Computed values

Nb$_{10}$CrRe [No. 139]
functional: r2SCAN+rVV10
DOS within ~0.4 eV of E$_{F}$: 1.054 states/eV per atom

Fe$_{2}$Al [No. 164]
functional: LDA
DOS within ~0.4 eV of E$_{F}$: 0.629 states/eV per atom
spin polarization around the Fermi energy: -14.49 %
largest on-site spin moment: 2.154 Bohr magnetons

Ta$_{4}$V$_{2}$N$_{3}$ [No. 12]
functional: r²SCAN
DOS within ~0.4 eV of E$_{F}$: 0.500 states/eV per atom
highest Gamma-point phonon wavenumber of the calculated cell: 657.0 cm⁻¹
energy relative to the composition-weighted average of Ta$_{2}$N and V$_{2}$N in their P$\bar{3}$1m forms: 32.75 meV per atom

ordered CGe$_{0.5}$Si$_{4.5}$ [No. 156]
functional: PBEsol
DOS within ~0.4 eV of E$_{F}$: 0.138 states/eV per atom
G$_{VRH}$: 60.79 GPa
E$_{Hill}$: 152.3 GPa
elastic stiffness constant C$_{11}$: 168.7 GPa
elastic stiffness constant C$_{12}$: 62.37 GPa
elastic stiffness constant C$_{13}$: 50.85 GPa

Mg$_{2}$CdSc$_{6}$Zn$_{3}$ [No. 65]
functional: rVV10
DOS within ~0.4 eV of E$_{F}$: 0.960 states/eV per atom

BaMgCdSb$_{2}$ [No. 22]
functional: WC
DOS within ~0.4 eV of E$_{F}$: 0.079 states/eV per atom

RuSn$_{2}$ [No. 140]
functional: PBEsol
DOS within ~0.4 eV of E$_{F}$: 0.673 states/eV per atom
free-carrier plasma energy averaged over all directions: 5.422 eV
ħω_p,ab: 5.798 eV
unscreened plasma frequency along c: 4.577 eV
(ρλ)_avg over directions: 10.68 10⁻¹⁶ Ω m²
in-plane ρ$_{0}$ × λ (⊥ c): 9.753 10⁻¹⁶ Ω m²

ZrTiSi [No. 129]
functional: MS1
DOS within ~0.4 eV of E$_{F}$: 0.788 states/eV per atom

Fe$_{3}$Si (triiron silicide) [No. 139]
functional: MVS
DOS within ~0.4 eV of E$_{F}$: 0.685 states/eV per atom
spin polarization around the Fermi energy: -46.77 %
largest on-site spin moment: 2.662 Bohr magnetons
experiment: Fe3Si (DO3, Fm-3m): ordered moment = 2.2 μB (for Fe, B site)

TiNbCu$_{4}$ [No. 71]
functional: r2SCAN+D3(BJ)-ATM
DOS within ~0.4 eV of E$_{F}$: 0.441 states/eV per atom

BaZn [No. 166]
functional: BEEF-vdW
DOS within ~0.4 eV of E$_{F}$: 1.104 states/eV per atom
energy relative to the CsCl-type phase: 40.09 meV per atom

MnWPt10 [C2/m]
functional: r²SCAN
remark: not the ground state; doubtful
DOS within ~0.4 eV of E$_{F}$: 0.844 states/eV per atom
energy relative to the composition-weighted average of WPt$_{5}$ and MnPt$_{5}$ in their Cmmm forms: -14.81 meV per atom

Sn$_{2}$Se$_{3}$ (tin sesquiselenide) [No. 12]
functional: HSE06
DOS within ~0.4 eV of E$_{F}$: 0.337 states/eV per atom

TaVIr2O8 [Immm]
functional: HSE06
DOS within ~0.4 eV of E$_{F}$: 0.118 states/eV per atom
largest on-site spin moment: 1.073 Bohr magnetons

ordered TiSe$_{1.25}$Te$_{0.75}$ [No. 156], with the lattice vectors of Mo$_{4}$Se$_{5}$Te$_{3}$
functional: BEEF-vdW
DOS within ~0.4 eV of E$_{F}$: 0.744 states/eV per atom

HfZrCo2Cd [C2]
functional: HISS+SOC
DOS within ~0.4 eV of E$_{F}$: 0.423 states/eV per atom

ordered VSi$_{0.25}$Ge$_{0.75}$ [No. 146]
functional: r²SCAN
DOS within ~0.4 eV of E$_{F}$: 0.574 states/eV per atom
highest Gamma-point phonon wavenumber of the calculated cell: 431.0 cm⁻¹
energy relative to the composition-weighted average of VGe and VSi in their P213 forms: 8.014 meV per atom

AlSn$_{3}$Cu$_{2}$ [No. 42]
functional: r2SCAN+SOC
DOS within ~0.4 eV of E$_{F}$: 0.351 states/eV per atom
energy relative to the composition-weighted average of Al$_{2}$Cu and Sn$_{2}$Cu in their I4/mcm forms: 66.74 meV per atom

cubic lutetium dihydride
functional: optB88-vdW
DOS within ~0.4 eV of E$_{F}$: 0.197 states/eV per atom

TiNbO$_{4}$ [No. 119]
functional: vdW-DF2
DOS within ~0.4 eV of E$_{F}$: 0.685 states/eV per atom
spin polarization around the Fermi energy: 46.83 %
largest on-site spin moment: 0.480 Bohr magnetons

Sc$_{3}$HfAl$_{2}$Rh$_{6}$ [No. 71]
functional: BLYP
DOS within ~0.4 eV of E$_{F}$: 0.420 states/eV per atom

BaAu$_{2}$ZnIn [No. 22]
functional: HSE12s
DOS within ~0.4 eV of E$_{F}$: 0.470 states/eV per atom

ordered AgSe$_{0.5}$S$_{0.5}$ [No. 8]
functional: r²SCAN
DOS within ~0.4 eV of E$_{F}$: 0.362 states/eV per atom
highest Gamma-point phonon wavenumber of the calculated cell: 268.2 cm⁻¹
energy relative to the composition-weighted average of AgSe and AgS in their C2/m forms: 0.981 meV per atom

ordered W$_{1.5}$Mo$_{1.5}$AlC$_{2}$ [No. 156]
functional: MS1
DOS within ~0.4 eV of E$_{F}$: 0.706 states/eV per atom

ZrAu2Al [Immm]
functional: r²SCAN
DOS within ~0.4 eV of E$_{F}$: 0.310 states/eV per atom

Mg$_{2}$Sc$_{6}$FeCo$_{3}$ [No. 107]
functional: r²SCAN
DOS within ~0.4 eV of E$_{F}$: 0.653 states/eV per atom
spin polarization around the Fermi energy: 2.51 %
highest Gamma-point phonon wavenumber of the calculated cell: 276.8 cm⁻¹
largest on-site spin moment: 1.293 Bohr magnetons
energy relative to the composition-weighted average of MgSc$_{3}$Co$_{2}$ and MgSc$_{3}$Fe$_{2}$ in their P4/mmm forms: -0.029 meV per atom

BaIrCoB2 [I-4m2]
functional: HSE06
DOS within ~0.4 eV of E$_{F}$: 0.173 states/eV per atom
highest Gamma-point phonon wavenumber of the calculated cell: 824.1 cm⁻¹

SnGe2C [Pmm2]
functional: r²SCAN
DOS within ~0.4 eV of E$_{F}$: 0.276 states/eV per atom

Ba$_{2}$SrCu$_{6}$Ga$_{3}$ [No. 12]
functional: LDA
remark: doubtful
DOS within ~0.4 eV of E$_{F}$: 0.574 states/eV per atom

Y$_{10}$PN [No. 10], under biaxial strain of +3% in the (001) plane, other dimensions fixed
functional: PBEsol
DOS within ~0.4 eV of E$_{F}$: 1.317 states/eV per atom
E$_{strain}$: 19.29 meV per atom
average in-plane stress (σ$_{xx}$ + σ$_{yy}$)/2 (tensile > 0): 3.485 GPa

Ti$_{2}$MoC$_{2}$Si [No. 156]
functional: PBEsol
DOS within ~0.4 eV of E$_{F}$: 0.403 states/eV per atom
G$_{VRH}$: 133.2 GPa
E$_{Hill}$: 332.3 GPa
elastic stiffness constant C$_{11}$: 365.1 GPa
elastic stiffness constant C$_{12}$: 145.5 GPa
elastic stiffness constant C$_{13}$: 142.3 GPa

ordered Sr$_{0.5}$Ca$_{1.5}$Ag$_{3}$In [No. 160]
functional: optB88-vdW
DOS within ~0.4 eV of E$_{F}$: 0.497 states/eV per atom